First-principles data

(101) tetragonal ZrTa<sub>5</sub>Nb<sub>4</sub> surface in P4/mmm, no. 123, 9.7 Å film | vdW-DF3-opt1 | work function φ: 3.92 eV
Sr<sub>2</sub>PdAg, (110)-oriented film, about 13 Å thick, with Cu for the outermost Ag | DFT (PBEsol) | work function φ: 2.48 eV
tetragonal TaNi<sub>6</sub>Ga in P4/mmm, no. 123, Nb substitutional on Ta, 1 in 4 | DFT (r2SCAN) | ΔE<sub>sub</sub>: 0.31 eV
CaMnIrGe2 in I-4m2 | hybrid DFT (HSE06) | calculated bandgap energy: 0.00 eV
monoclinic GaIn<sub>4</sub>BP<sub>6</sub> in Cm, no. 8 | DFT (r2SCAN) | ΔE<sub>f</sub>: -0.22 eV per atom
In3Se2S2 in R3m | vdW-DF2 | DOS within ~0.4 eV of E<sub>F</sub>: 0.336 states/eV per atom
monoclinic Sn<sub>3</sub>Ge<sub>3</sub>Si<sub>2</sub> in Pm, no. 6, In substitutional on Sn (next to 3 Ge and 1 Sn), 1 in 12 | DFT (r2SCAN) | ΔE<sub>sub</sub>: 0.24 eV
rhombohedral perovskite LaCuO<sub>3</sub>, Ba substitutional on La, 1 in 8 | PBEsol+U | DOS within ~0.4 eV of E<sub>F</sub>: 0.266 states/eV per atom